With PBEsol ΔSCF on r²SCAN+rVV10 geometries, we obtain for a Xe atom (no bond to the surface) of reacted XeF2 (split into Xe (with no bond to the surface), F (on Ga) and F (on As)) on bare, unpassivated (110) GaAs (coverage 0.74 per nm²) (remark: not checked against measurements; other products may be lower) a Xe 3d5/2 BE shift from Xe with 2 bonded F neighbors in XeF<sub>2</sub> vapor of -4.39 eV. With r²SCAN ΔSCF on r²SCAN+rVV10 geometries, we obtain for a Xe atom (no bond to the surface) of reacted XeF2 (split into Xe (with no bond to the surface) and 2 × F (on Ti)) on TiN(111) with a complete NH monolayer at the would-be N positions (coverage 1.08 per nm²) (remark: not checked against measurements; an idealized termination; other products may be lower; the hole is probably overscreened in this small cell) a XPS chemical shift of Xe 3d5/2 vs. Xe bonded to 2 F in XeF<sub>2</sub>(g) (adsorbate-free surface work function added) of -5.36 eV and a final-state (FS) term of the Xe 3d5/2 CLS (ref. Xe bound to 2 F in XeF<sub>2</sub> gas, adsorbate-free surface WF added) of -1.04 eV. With PBEsol ΔSCF on r²SCAN+rVV10 geometries, we obtain for a Xe atom (no bond to the surface) of reacted XeF2 (split into Xe (with no bond to the surface), F (on Ge) and F (on Si)) on Si0.5Ge0.5(100), with OH on each dimer's Si and H on its Ge, on alternate sides of the row (coverage 0.82 per nm²) (remark: not checked against measurements; one random arrangement of the alloy; other products may be lower) a Xe 3d5/2 BE shift from Xe with 2 bonded F neighbors in XeF<sub>2</sub> vapor of -4.16 eV. Calculations on a Xe atom (no bond to the surface) of reacted XeF2 (split into Xe (with no bond to the surface) and 2 × F (on Hf)) on hydroxylated monoclinic HfO2(-111), with 2.3 terminal OH, 2.3 bridging OH and 2.3 H2O per nm² (coverage 0.76 per nm²) with PBEsol ΔSCF on r²SCAN+rVV10 geometries (remark: not checked against measurements; other products may be lower) yield a Xe 3d5/2 BE shift from Xe with 2 bonded F neighbors in XeF<sub>2</sub> vapor of -3.96 eV.